Calculated properties

When an O atom (bonded to 1 H at 0.98 Å, 1 Ga at 1.88 Å and 1 Zn at 2.02 Å; bonded to the added H; 2.2 Å into the amorphous InGaZnO4 from the interface) at Si on Ga's site with added H (charge +2; 2.2 Å into the amorphous InGaZnO4 from the interface) in a stack of amorphous Al2O3 on amorphous InGaZnO4 is calculated with r²SCAN ΔSCF on HSE06 geometries (remark: atoms' shifts narrowly missed their lab check; one small model of the interface; includes a wider rearrangement of the stack), the core-level O 1s binding-energy shift (relative to the same atom without the defect) is 1.82 eV.